{"compound": "ordered In0.5Al0.5As", "space_group": "R3m", "system": "V_Al defect", "method": "r2SCAN+rVV10 with HSE06 band edges", "remark": "further charges may be stable", "unpaired electrons (charge +1)": 0.00, "unpaired electrons (charge 0)": 1, "unpaired electrons (charge -3)": 0.00}